Q: What does DFT-LDA give for orthorhombic WCrGe2Si2 (Amm2) ((100)-plane biaxial strain: -2%)?
A: The strain energy per atom is 17.60 meV per atom and the average in-plane stress (σ_xx + σ_yy)/2 (tensile > 0) is -11.38 GPa.

Q: What does PET-OMat-S+D3(BJ) (machine-learned potential) give for tetragonal KHF2 (potassium bifluoride) (I4/mcm) (+0.75% [100] uniaxial strain)?
A: The strain energy per atom is 0.091 meV per atom and the σ_uniaxial (tensile > 0) is 0.290 GPa.

Task: estimate the SevenNet-0 (machine-learned potential) result for orthorhombic Nb3VO8 (Cmmm) (uniaxial ε_[010] = -3%, ε_⊥ = 0) (remark: not the ground state).
Answer: strain energy per atom 11.59 meV per atom and σ_uniaxial (tensile > 0) -10.83 GPa

Q: What does GFN1-xTB (tight binding) give for cubic ordered Si0.625Ge0.375 (P-43m) (-3% biaxial strain parallel to (110), zero out-of-plane strain)?
A: The strain energy per atom is 26.47 meV per atom and the average in-plane stress (σ_xx + σ_yy)/2 (tensile > 0) is -6.606 GPa.

Q: What does Vashishta (force field) give for coesite (silica) (-4.5% biaxial strain parallel to (001), zero out-of-plane strain)?
A: The strain energy per atom is 17.27 meV per atom and the average in-plane stress (σ_xx + σ_yy)/2 (tensile > 0) is -5.649 GPa.

Q: What does GGA-PBEsol give for orthorhombic Mg2ZnO3 (Immm) ((010)-plane biaxial strain: -2.4%)?
A: The strain energy per atom is 11.86 meV per atom and the average in-plane stress (σ_xx + σ_yy)/2 (tensile > 0) is -8.634 GPa.

Q: What does MACE-MPA-0 (machine-learned potential) give for orthorhombic Fe2Co3Ni3 (Pmc21) (+1.8% shear, axes [001] and [010])?
A: The strain energy per atom is 0.560 meV per atom and the shear stress σ_s is 0.891 GPa.

Q: What does optB88-vdW give for orthorhombic ZrTiN2I2 (Pmm2) (-2.4% [100] uniaxial strain)?
A: The strain energy per atom is 6.266 meV per atom and the σ_uniaxial (tensile > 0) is -3.652 GPa.

Task: estimate the PBE+D3(BJ) result for monoclinic Mn5SbO12 (C2/m) (+3.6% biaxial strain parallel to (001), zero out-of-plane strain) (remark: doubtful).
Answer: strain energy per atom 32.12 meV per atom

Q: What does GGA-PBE give for hexagonal YNbN2S (P-6m2) (+1% [0001] uniaxial strain)?
A: The strain energy per atom is 0.734 meV per atom and the σ_uniaxial (tensile > 0) is 1.686 GPa.

Q: What does GGA-PBEsol give for monoclinic Li2BeSiO4 (lithium beryllium silicate) (Pc) (+0.75% [010] uniaxial strain)?
A: The strain energy per atom is 0.210 meV per atom and the σ_uniaxial (tensile > 0) is 1.299 GPa.

Task: estimate the rigid-ion Morse (force field) result for orthorhombic Li2SiO3 (lithium metasilicate) (Cmc21) ((100)-plane biaxial strain: -2.4%).
Answer: strain energy per atom 5.393 meV per atom and average in-plane stress (σ_xx + σ_yy)/2 (tensile > 0) -3.615 GPa

Q: What does r2SCAN meta-GGA give for orthorhombic MgCdHg2Te4 (Pmm2) (-1.5% [001] uniaxial strain)?
A: The strain energy per atom is 0.558 meV per atom and the σ_uniaxial (tensile > 0) is -0.321 GPa.

Q: What does MACE-MPA-0 (machine-learned potential) give for lonsdaleite (carbon) (P63/mmc) ((0001)-plane biaxial strain: -1%)?
A: The strain energy per atom is 4.581 meV per atom and the average in-plane stress (σ_xx + σ_yy)/2 (tensile > 0) is -12.95 GPa.

Task: estimate the CHGNet 0.3.0+D3(BJ) (machine-learned potential) result for monoclinic ordered Hf0.5Zr0.5O2 (P21) ((001)-plane biaxial strain: -3.6%).
Answer: strain energy per atom 27.54 meV per atom and average in-plane stress (σ_xx + σ_yy)/2 (tensile > 0) -10.58 GPa

Q: What does CHGNet 0.3.0+D3(BJ) (machine-learned potential) give for epsilon-indium monoselenide ((0001)-plane biaxial strain: +2%)?
A: The strain energy per atom is 2.534 meV per atom and the average in-plane stress (σ_xx + σ_yy)/2 (tensile > 0) is 0.586 GPa.

Q: What does PBE+D3 give for tetragonal Cs2AgSbI6 (cesium silver antimony iodide) (P4/mmm) (-0.75% [110] uniaxial strain)?
A: The strain energy per atom is 0.184 meV per atom and the σ_uniaxial (tensile > 0) is -0.184 GPa.

Q: What does r2SCAN meta-GGA give for hexagonal Ti5Ga4 (P63/mcm) (-2.4% biaxial strain parallel to (0001), zero out-of-plane strain) (remark: doubtful)?
A: The strain energy per atom is 19.51 meV per atom.

Q: What does PET-OMat-S (machine-learned potential) give for orthorhombic TaMo (Cmmm) ((100)-plane biaxial strain: +0.75%)?
A: The strain energy per atom is 1.889 meV per atom and the average in-plane stress (σ_xx + σ_yy)/2 (tensile > 0) is 2.397 GPa.

Task: estimate the GGA-PBE result for tetragonal K4OI2 (I4/mmm) (+2% biaxial strain parallel to (100), zero out-of-plane strain).
Answer: strain energy per atom 2.505 meV per atom and average in-plane stress (σ_xx + σ_yy)/2 (tensile > 0) 0.572 GPa

Q: What does MACE-MPA-0+D3(BJ) (machine-learned potential) give for 1T-hafnium disulfide (+2% [1-100] uniaxial strain)?
A: The strain energy per atom is 3.784 meV per atom and the σ_uniaxial (tensile > 0) is 2.787 GPa.

Task: estimate the SevenNet-0 (machine-learned potential) result for m-hafnium oxide ((001)-plane biaxial strain: +0.75%).
Answer: strain energy per atom 1.607 meV per atom and average in-plane stress (σ_xx + σ_yy)/2 (tensile > 0) 2.927 GPa

Q: What does GGA-PBE give for orthorhombic InGaPAs (Pmm2) (+1.2% [010] uniaxial strain)?
A: The strain energy per atom is 0.920 meV per atom and the σ_uniaxial (tensile > 0) is 1.055 GPa.

Task: estimate the SevenNet-0 (machine-learned potential) result for Bi2TiAlO6 (Amm2) (+2% uniaxial strain along [010]).
Answer: strain energy per atom 2.332 meV per atom and σ_uniaxial (tensile > 0) 2.977 GPa